Crystal  Case  Functional  Remark  Result
a-SiO₂ slab with 4.1 surface OH per nm²  reaction O-H* + Ru(acac)3 → O-Ru(acac)2* + Hacac (Ru(acac)3 = tris(acetylacetonato)ruthenium) at a full inhibitor layer of acetic acid (bound by AcOH + OH* → C2H3O2* + H2O; 3.4 per nm²), 1.45 nm² supercell  HSE06-D3(BJ)//r2SCAN+rVV10  not checked against measurements; an unconfirmed saddle; one patch of a glass that a learned potential made; the slab has a lower form  transition-state energy (relative to the separated reactants) 1.34 eV
clean a-InGaZnO₄ slab  C atom (bonded to 2 H, O and C) of intact adsorbed EtOH, areal coverage of 0.86 per square nanometer  r2SCAN on r2SCAN+rVV10 geometries  one small patch, and a learned potential made the glass  Bader charge of C (ground state) 0.47 e; Bader charge of C (with the core hole, counting its charge) -0.60 e; adsorbate's gain of Bader electrons with the core hole (which overstates the charge transfer) 0.14
monoclinic HfO₂  N_O center, charge 0, spin 1/2, on the O site with 3 Hf at a mean 2.08 Å, about C1 symmetry, nucleus: Hf with 6 O at 2.03 to 2.25 Å and 1 N at 2.18 Å, 2.18 Å from the atom with the most spin  DFT-HSE06  this charge is never the stable one; the isotropic part lacks core polarization  principal ¹⁷⁷Hf hyperfine value (smallest in size) -17.7 MHz; principal ¹⁷⁷Hf hyperfine value (middle in size) -18.3 MHz; principal ¹⁷⁷Hf hyperfine value (largest in size) -20.0 MHz